Computed values

At the band alignment (HSE06, as a correction to r2SCAN) level, monoclinic NbAgO$_{3}$ (001) (P2$_{1}$/c) (against: water) (remark: about 1.1 eV more on a face of like energy) shows an OER driving force of photogenerated holes at pH 7 from HSE06 of 2.19 eV.